{"formula": "antiparallel bilayer of GaSe-type AlSe on SnS2 in AbC CbbC stacking", "case": "stacking listed bottom to top, anions in uppercase, layers strained to a common in-plane lattice constant", "xc": "rev-vdW-DF2", "remark": "not checked against measurements; sensitive to the choice of valence shells", "energy relative to AbC AccA stacking [meV per unit cell]": 74.63, "van der Waals gap (distance between facing atomic planes) [Å]": 3.748}